Calculations on hexagonal ScB₂(11-20) on orthorhombic AlGaN₂(100) [wurtzite (11-20)] with r2SCAN+rVV10 yield a shortest interatomic distance across the interface of 1.62 Å and an interface dipole potential step ΔV of -0.02 eV. Calculations on α-Ta(100) on HfO₂(010) [Pbca] with r2SCAN+rVV10 yield a shortest interatomic distance across the interface of 2.12 Å and an interface dipole potential step ΔV of 0.25 eV. With r2SCAN+rVV10, we obtain for Im-3m W(110) on P4mm PbTiO3(100) a shortest interatomic distance across the interface of 2.05 Å and an interface dipole potential step ΔV of 1.31 eV. With r2SCAN+rVV10, we obtain for cubic C(100) on cubic ZnSe(100) a shortest interatomic distance across the interface of 1.91 Å. Calculations on cubic TaC(100) on trigonal MgCl₂(0001) with r2SCAN+rVV10 yield a shortest interatomic distance across the interface of 3.28 Å and an interface dipole potential step ΔV of 0.65 eV. Calculations on cubic Laves phase ScNi₂(111) on cubic Ba₂MgWO₆(100) with r2SCAN+rVV10 yield a shortest interatomic distance across the interface of 2.12 Å and an interface dipole potential step ΔV of -0.81 eV. Calculations on rhombohedral PtTe(0001) on zircon-type ZrSiO₄(100) with r2SCAN+rVV10 yield a shortest interatomic distance across the interface of 3.15 Å and an interface dipole potential step ΔV of -0.11 eV. Calculations on tetragonal TaP(001) on tetragonal CaMoO₄(001) with r2SCAN+rVV10 yield a shortest interatomic distance across the interface of 1.95 Å and an interface dipole potential step ΔV of 0.55 eV. With r2SCAN+rVV10, we obtain for tetragonal TiAlN₂(001) [rock salt (100)] on chalcopyrite CuBS₂(101) a shortest interatomic distance across the interface of 1.99 Å and an interface dipole potential step ΔV of -2.43 eV. Calculations on cubic ZrC(100) on monoclinic SrSiO₃(11-1) with r2SCAN+rVV10 yield a shortest interatomic distance across the interface of 1.97 Å and an interface dipole potential step ΔV of 0.05 eV. With r2SCAN+rVV10, we obtain for hexagonal Ta₂GaC(0001) on orthorhombic Bi₂SiO₅(110) a shortest interatomic distance across the interface of 2.05 Å and an interface dipole potential step ΔV of 1.81 eV. Calculations on cubic MgAg(110) on cubic Cu₃NbSe₄(110) with r2SCAN+rVV10 yield a shortest interatomic distance across the interface of 2.54 Å and an interface dipole potential step ΔV of 0.35 eV. With r2SCAN+rVV10, we obtain for cubic Ba₃SnO(111) on hexagonal MoTe₂(0001) a shortest interatomic distance across the interface of 3.44 Å and an interface dipole potential step ΔV of -1.60 eV. Calculations on monoclinic TaSb₂(20-1) on cubic BaTe(100) with r2SCAN+rVV10 yield a shortest interatomic distance across the interface of 3.64 Å and an interface dipole potential step ΔV of 0.83 eV. With r2SCAN+rVV10, we obtain for tetragonal MoSi₂(001) on cubic ScNiBi(100) a shortest interatomic distance across the interface of 2.15 Å and an interface dipole potential step ΔV of 0.93 eV. With r2SCAN+rVV10, we obtain for tetragonal MoSi₂(001) on cubic Ag₂O(110) a shortest interatomic distance across the interface of 1.62 Å and an interface dipole potential step ΔV of 0.13 eV. With r2SCAN+rVV10, we obtain for Im-3m Ir3Ge7(110) on P-4m2 InGaSb2(100) [zincblende (110)] a shortest interatomic distance across the interface of 2.46 Å and an interface dipole potential step ΔV of 0.17 eV. With r2SCAN+rVV10, we obtain for tetragonal MnGa(001) on cubic C(100) a shortest interatomic distance across the interface of 1.96 Å. With r2SCAN+rVV10, we obtain for fluorite-type NiSi₂(111) on monoclinic Ba₃As₁₄(010) a shortest interatomic distance across the interface of 2.36 Å and an interface dipole potential step ΔV of 0.13 eV. Calculations on tetragonal SrNb₄O₆(001) on tetragonal Sr₂ZnN₂(001) with r2SCAN+rVV10 yield a shortest interatomic distance across the interface of 2.25 Å and an interface dipole potential step ΔV of 2.48 eV. With r2SCAN+rVV10, we obtain for cubic LaCd(100) on trigonal CaSb₂O₆(10-11) a shortest interatomic distance across the interface of 2.18 Å and an interface dipole potential step ΔV of -1.52 eV. With r2SCAN+rVV10, we obtain for cubic PdCu₃(110) on orthorhombic GeS(001) a shortest interatomic distance across the interface of 2.21 Å and an interface dipole potential step ΔV of 0.04 eV. With r2SCAN+rVV10, we obtain for tetragonal Mn₃Ga(112) on wurtzite-derived Mg₂PN₃(100) a shortest interatomic distance across the interface of 2.08 Å and an interface dipole potential step ΔV of 2.40 eV. Calculations on tetragonal AlInAs₂(112) [zincblende (110)] on orthorhombic Au₂O₃(110) with r2SCAN+rVV10 yield a shortest interatomic distance across the interface of 1.73 Å and an interface dipole potential step ΔV of -1.04 eV. With r2SCAN+rVV10, we obtain for C49 ZrSi₂(010) on cubic BaF₂(111) a shortest interatomic distance across the interface of 2.13 Å and an interface dipole potential step ΔV of 2.17 eV. Calculations on cubic LaTe(100) on SiO₂(110) [I-42d] with r2SCAN+rVV10 yield a shortest interatomic distance across the interface of 2.09 Å. With r2SCAN+rVV10, we obtain for orthorhombic LaRh(010) on chalcopyrite MgGeP₂(110) a shortest interatomic distance across the interface of 2.33 Å and an interface dipole potential step ΔV of -1.68 eV. Calculations on bcc K(110) on α-GaGeTe(0001) with r2SCAN+rVV10 yield a shortest interatomic distance across the interface of 3.44 Å and an interface dipole potential step ΔV of -1.45 eV. With r2SCAN+rVV10, we obtain for rhombohedral PdCoO₂(01-15) on tetragonal Ba₄As₂O(001) a shortest interatomic distance across the interface of 2.34 Å and an interface dipole potential step ΔV of 1.16 eV. With r2SCAN+rVV10, we obtain for L10 MnPt(110) on orthorhombic La₃TaO₇(100) a shortest interatomic distance across the interface of 1.94 Å and an interface dipole potential step ΔV of 3.35 eV. Calculations on Fm-3m Ca(111) on R-3m YOF(0001) with r2SCAN+rVV10 yield a shortest interatomic distance across the interface of 2.30 Å and an interface dipole potential step ΔV of 1.19 eV. Calculations on Pm-3m ScPd3(100) on P-3m1 CaMg2Sb2(0001) with r2SCAN+rVV10 yield a shortest interatomic distance across the interface of 2.48 Å and an interface dipole potential step ΔV of 1.54 eV.